A sheet of Bi3SbTe6 (ε = +2.4% along the shortest lattice translation, zero transverse strain) was studied in CHGNet 0.3.0 (machine-learned potential), where its E_strained − E_unstrained equals 0.716 meV per atom and its 2D uniaxial stress σ (positive in tension) equals 0.250 N/m.
Within GFN1-xTB (tight binding), Ga3AlAs4 in Pm, no. 6 (under biaxial strain of +1% in the (001) plane) is found to have an E_strained − E_unstrained of 1.813 meV per atom and a mean biaxial stress (tension positive) of 1.145 GPa.
Within PET-MAD-S 1.6 (machine-learned potential), Al4Zr2C5 in R-3m, no. 166 (under biaxial strain of -1.5% in the (0001) plane) is found to have an E_strained − E_unstrained of 7.914 meV per atom and a mean biaxial stress (tension positive) of -7.199 GPa.
Within PET-OMat-S (machine-learned potential), thortveitite-type yttrium disilicate (uniaxial strain ∥ [001]: +3%) is found to have an E_strained − E_unstrained of 4.426 meV per atom and an axial stress under uniaxial loading (tensile positive) of 3.650 GPa.
Within CHGNet 0.3.0+D3(BJ) (machine-learned potential), Mg2CdZn3Se6 in P3m1, no. 156 (under biaxial strain of -0.5% in the (11-20) plane) is found to have an E_strained − E_unstrained of 0.186 meV per atom and a mean biaxial stress (tension positive) of -0.217 GPa.
C54 TiSi2 in Fddd (+1.5% biaxial strain in the (001) plane) was studied in SevenNet-l3i5 (machine-learned potential), where its E_strained − E_unstrained equals 5.325 meV per atom and its mean biaxial stress (tension positive) equals 3.917 GPa.
Within SevenNet-0 (machine-learned potential), HfZr2N3 in C2/m, no. 12 (-3% axial strain along [001] at fixed cross-section) is found to have an E_strained − E_unstrained of 14.09 meV per atom and an axial stress under uniaxial loading (tensile positive) of -12.85 GPa.
Within SevenNet-l3i5+D3(BJ) (machine-learned potential), BaAgAs in P6_3/mmc, no. 194 (uniaxial strain ∥ [0001]: -0.75%) is found to have an E_strained − E_unstrained of 0.226 meV per atom and an axial stress under uniaxial loading (tensile positive) of -0.359 GPa.
Ti2CN in P4/mmm, no. 123 (under biaxial strain of +3% in the (001) plane) was studied in MACE-MPA-0 (machine-learned potential), where its E_strained − E_unstrained equals 34.94 meV per atom and its mean biaxial stress (tension positive) equals 17.53 GPa.
Within PBE+D3(BJ), Ti2CS2 in I4/mmm, no. 139 (under biaxial strain of -1% in the (001) plane) is found to have an E_strained − E_unstrained of 3.766 meV per atom and a mean biaxial stress (tension positive) of -3.720 GPa.
In2Ga2As3P in P3m1, no. 156 (under biaxial strain of +1% in the (10-10) plane) was studied in PET-OMAD-S (machine-learned potential), where its E_strained − E_unstrained equals 1.814 meV per atom and its mean biaxial stress (tension positive) equals 1.163 GPa.
RuNiAl2 in P4/mmm, no. 123 (under biaxial strain of -3% in the (001) plane) was studied in PET-OMat-S (machine-learned potential), where its E_strained − E_unstrained equals 21.79 meV per atom and its mean biaxial stress (tension positive) equals -9.143 GPa.
Within DFT (PBEsol), a sheet of InSe (-0.8% uniaxial strain in its plane, at right angles to a shortest lattice vector) is found to have an E_strained − E_unstrained of 0.403 meV per atom and a 2D uniaxial stress σ (positive in tension) of -0.416 N/m.
SiGe in Cm, no. 8 (ε_biax = -3% in the (010) plane, all other strains zero) was studied in GFN1-xTB (tight binding), where its E_strained − E_unstrained equals 26.11 meV per atom and its mean biaxial stress (tension positive) equals -6.450 GPa.
Hg6SSe2Te3 in P3m1, no. 156 (strained +1.8% in shear between [0001] and [1-100]) was studied in DFT (PBEsol), where its E_strained − E_unstrained equals 0.397 meV per atom and its shear stress component equals 0.220 GPa.
Within EAM (force field), Fe2CoNi in P2/m, no. 10 (ε_biax = -2.4% in the (100) plane, all other strains zero) is found to have an E_strained − E_unstrained of 17.04 meV per atom and a mean biaxial stress (tension positive) of -10.57 GPa.
β-lithium sulfate in P2_1/c, no. 14 (uniaxial strain ∥ [010]: -1.5%) was studied in DFT (r2SCAN), where its E_strained − E_unstrained equals 0.486 meV per atom and its axial stress under uniaxial loading (tensile positive) equals -0.856 GPa.
Within MACE-MPA-0 (machine-learned potential), 14H-silicon carbide in P3m1, no. 156 (ε_biax = +3% in the (10-10) plane, all other strains zero) is found to have an E_strained − E_unstrained of 31.12 meV per atom and a mean biaxial stress (tension positive) of 14.82 GPa.
Within DFT (PBE), In3Al2As2Sb3 in Imm2, no. 44 (under biaxial strain of -1.5% in the (001) plane) is found to have an E_strained − E_unstrained of 3.113 meV per atom and a mean biaxial stress (tension positive) of -1.086 GPa.
half-Heusler yttrium platinum bismuthide (uniaxial strain ∥ [001]: -0.8%) was studied in PW91, where its E_strained − E_unstrained equals 0.554 meV per atom and its axial stress under uniaxial loading (tensile positive) equals -0.853 GPa.
InGaN2 in P-4m2 (+3% uniaxial strain along [110], other dimensions held) was studied in DFT (PBE), where its E_strained − E_unstrained equals 6.691 meV per atom and its axial stress under uniaxial loading (tensile positive) equals 5.612 GPa.
Within PET-OMat-S (machine-learned potential), a sheet of TiVSe2Te2 (biaxial strain ε∥ = +1%) is found to have an E_strained − E_unstrained of 1.420 meV per atom and an average in-plane stress (tensile positive) of 0.623 N/m.
Within Tersoff (force field), Ge3Si13 in Cm (+1.6% biaxial strain in the (001) plane, other dimensions held) is found to have an E_strained − E_unstrained of 7.049 meV per atom and a mean biaxial stress (tension positive) of 3.319 GPa.
Within PET-OMat-S (machine-learned potential), hexagonal tungsten carbide in P-6m2, no. 187 (under biaxial strain of -4.5% in the (0001) plane) is found to have an E_strained − E_unstrained of 122.5 meV per atom and a mean biaxial stress (tension positive) of -44.23 GPa.